First-principles data

[r²SCAN] ordered Sn0.3125Ge0.6875 in P1, No. 1, neutral Vac_Ge defect (site 11 of 11), 48-atom simulation cell (remark: doubtful): DOS near EF (about ±0.4 eV) = 0.165 states/eV per atom
[TASK] K2CdSiTe4, thin film exposing the (100) face, ~13 Å thick, indexed on the ordered crystal's axes: calculated Eg (direct) = 2.307 eV
[GGA-PBEsol] ScPtNiGa in P63mc, No. 186, (10-10) surface, film thickness 10.8 Å: calculated E_gap = 0.0 eV
[GGA-PBEsol] Y2ZnIn in Fm-3m, No. 225, (110) surface, film thickness 12.8 Å: calculated E_gap = 0.0 eV
[GGA-PBEsol] Heusler TiPd2Al in Fm-3m: V/N = 15 A^3/atom
[PET-OMAD-S (machine-learned potential)] WMoGeSi3 in P4/mmm, No. 123, neutral Vac_Si defect (next to 4 Ge, 1 Mo, 1 Si and 4 W), 48-atom supercell, referenced to the pure elements: E_form = 1.6 eV
[r2SCAN+rVV10] Ru2Co3 in Immm (remark: doubtful: it includes the strain energy of another functional's geometry): E_f = 0.1 eV per atom
[B1WC] low-pressure Mg3BN3, Ti_Mg defect (3-fold site), 1 out of 24 (remark: doubtful: the moment doesn't fit the electron count, so bands are partly filled on this k-mesh): calculated widest DOS gap near the Fermi level EF = 1.253 eV, calculated electronic gap between occupied and empty levels = 0.000 eV, M_tot per cell = 1 Bohr magnetons, maximum site-projected spin moment = 0.782 Bohr magnetons